Simulation summary

Q: What does r²SCAN+rVV10 give for Fm-3m Co2FeGa(111) on P-3m1 SrMg2Sb2(0001) (remark: this method failed a lab check: work of separation)?
A: The work of separation is 2.26 J/m².

Task: estimate the r²SCAN+rVV10 with HSE06 band edges result for SiGe(110)/BaO2(001).
Answer: barrier height for holes going from SiGe to BaO2 1.14 eV and barrier height for electrons going from BaO2 to SiGe -1.71 eV

Q: What does r²SCAN+rVV10 with HSE06 band edges give for Pt(001) on BN(0001) (layered boron nitride structure)?
A: The n-type SBH is 4.03 eV.

Q: What does r²SCAN+rVV10 give for Cmcm ScGe2(010) on I4/mmm Ca4Sb2O(001)?
A: The shortest film–substrate distance is 2.82 Å and the interface dipole potential is 1.83 eV.

Task: estimate the r²SCAN+rVV10 result for Si2N2O(010) covered by Se(10-10).
Answer: work of separation 0.67 J/m², shortest film–substrate distance 2.53 Å and interface dipole potential -1.25 eV

Task: estimate the HSE06 + SOC result for GaAs0.1875Sb0.8125/InAs0.9375Sb0.0625 on InAs(001).
Answer: barrier height for electrons going from GaAs0.1875Sb0.8125 to InAs0.9375Sb0.0625 -0.648 eV, barrier height for holes going from GaAs0.1875Sb0.8125 to InAs0.9375Sb0.0625 0.438 eV, calculated E_g(GaAs0.1875Sb0.8125) 0.422 eV and calculated E_g(InAs0.9375Sb0.0625) 0.212 eV

Q: What does r²SCAN+rVV10 give for InI(111) covered by ThNi2(10-11) (remark: this method failed a lab check: work of separation)?
A: The work of separation is 1.30 J/m².

Task: estimate the r²SCAN+rVV10 result for Ta(110) on MgTiO3(0001) (ilmenite structure).
Answer: interfacial separation 1.52 Å

Task: estimate the r²SCAN+rVV10 with HSE06 band edges result for GaF3(10-14)/LaSb5O12(10-14).
Answer: barrier height for holes going from GaF3 to LaSb5O12 -3.16 eV and barrier height for electrons going from LaSb5O12 to GaF3 -0.11 eV

Task: estimate the r²SCAN+rVV10 with HSE06 band edges result for Cu2HgSiSe4(110)/Bi2O2Se(112).
Answer: barrier height for holes going from Cu2HgSiSe4 to Bi2O2Se 0.50 eV

Task: estimate the r²SCAN+rVV10 with HSE06 band edges result for a FePd(001)/rhombohedral BaTiO3(11-20) stack (remark: this method failed a lab check: a barrier's change between two metals on one substrate).
Answer: n-type SBH 0.27 eV and p-type SBH 3.40 eV

Q: What does r²SCAN+rVV10 give for Li2AgSb(110) covered by Cr2AlC(0001)?
A: The shortest film–substrate distance is 2.65 Å and the interface dipole potential is 1.01 eV.